Simulation summary

Within GGA-PBE, SrAl6HfO12 [C2, no. 5] is found to have a shortest O–X distance (X in the first shell) of 1.704 Å and a first-shell O bond distance (max.) of 1.845 Å. Al3PAs2 [I-4m2] (on the lattice of Ga3PAs2) was studied in GGA-PBEsol, where its reciprocal of the direction-averaged inverse hole effective mass equals 0.266 m0. Within PET-OMat-S (machine-learned potential), Ta3TiB4 [Pm-3m, no. 221] is found to have an arithmetic mean of the Voigt and Reuss shear moduli of 126.1 GPa, a Hill Young's modulus EH of 319.0 GPa, an elastic constant C11 of 496.2 GPa, an elastic constant C12 of 91.77 GPa, an elastic constant C44 of 90.99 GPa and a VRH Poisson's ratio of 0.265. SnC2O6 [C2, no. 5] was studied in GGA-PBEsol, where its volume per atom equals 9.9 A^3/atom. cubic perovskite lead metagermanate ([001] axis strained uniaxially by +2%) was studied in vdW-DF-cx, where its E_strain equals 2.886 meV atom⁻¹ and its stress along the uniaxial loading direction (positive for tension) equals 3.819 GPa. CuZrH6 [R-3m, no. 166] was studied in r²SCAN (remark: doubtful: it includes the strain energy of another functional's geometry), where its formation energy from the elements equals 0.04 eV per atom. Within GGA-PBEsol, Sc4AlBN6 [P3m1, no. 156] is found to have an electron band mass of 0.38 m0. Within GGA-PBEsol, Hf3AlC [Pm-3m] is found to have a VRH Poisson's ratio of 0.280, a polycrystalline longitudinal elastic wave velocity vl of 4.952 km s⁻¹, a polycrystalline shear wave velocity of 2.737 km s⁻¹ and a Debye temperature ΘD from the average sound velocity of 350.4 K. Within PBE+D3(BJ), SbNbN2Cl2 [R3m, no. 160] is found to have a volume per atom of 17.4 A^3/atom. Within GFN1-xTB (tight binding), ordered CoGe0.25Si0.75 [P2_1, no. 4] ([010] axis strained uniaxially by +1.2%) is found to have an E_strain of 0.479 meV atom⁻¹ and a stress along the uniaxial loading direction (positive for tension) of 1.206 GPa. L12 Fe3Ni [Pm-3m, no. 221] (constrained to the Fe3Pt lattice) was studied in LDA, where its Fermi-surface average of vF equals 2.362 10⁵ m/s and its largest single-site spin moment (m_max) equals 1.728 Bohr magnetons. CdSbAlS4 [I-4] (at 1.5 GPa) was studied in GGA-PBEsol, where its volume per atom equals 23.4 A^3/atom.